Computed values

crystal  case  method  remark  result
adsorbate-free W (110) facet  surface W atom (bonded to 10 W, and to F of the adsorbate; level with the adsorbate-free surface's top heavy atom; one of 3 alike) beside reacted HF (split into F (on W) and H (on W)), surface coverage 0.88 nm⁻²  PBEsol ΔSCF on r2SCAN+rVV10 geometries  its lab check passed, but had no case like this; other products may be lower  core-level W 4f7/2 binding energy (from the Fermi level, calibrated to one measured line) 31.35 eV; core-level W 4f7/2 binding-energy shift (relative to the substrate's own line) -0.04 eV
bridged organosilica glass (SiCOH) with 25% CH₂ and 75% O bridges (simulated as Si₃₂C₁₆O₄₈H₃₂)  reaction Si-O + HBr → Si-Br + H-O of one molecule with one Si-O bond, single typical site: bond length 1.62 Å, Si under attack with 4 O neighbors, departing O with 2 Si neighbors and a bond angle of 136°  transition-state theory on r2SCAN+rVV10  not checked against measurements; the glass is a bond-switching model; may be several orders of magnitude too high; the attacked bond doesn't fully break; no tunnelling or back reaction  log10 of the rate constant in s⁻¹ (once the molecule is beside the bond, 25 °C) -6.7; log10 of the rate per bond in s⁻¹ (in equilibrium with the gas at 1 bar, 25 °C) -21.1
polar Pca2₁ ZrO₂ containing Be on 3.12% of cation sites together with compensating O-site vacancies on 1.56% of O sites  biaxially strained (+2%) (111) film, one Zr₃₁BeO₆₃ special quasi-random supercell, monodomain state, direction 1 the long axis and direction 3 the polar axis, with P measured from fluorite  PBEsol  not checked against measurements  elastic constant C44 67 GPa; elastic constant C55 43 GPa; elastic constant C66 78 GPa
W(110)/TaN/W(110) heterostructure with bcc W and a melt-and-quench TaN layer of about 5 Å  lowest total energy among 3 small samples, stack order bottom → top, close-packed rows aligned parallel  RPBE  the same calculation in r2SCAN missed its lab check; a learned potential made the glass; the film has reacted with the leads  rigid work of separation (at the weakest rigid cut) 3.65 J/m²; relaxed work of separation (at the weakest rigid cut) 2.19 J/m²; rigid work of separation (between the lower W and the TaN) 4.75 J/m²; rigid work of separation (between the TaN and the upper W) 5.38 J/m²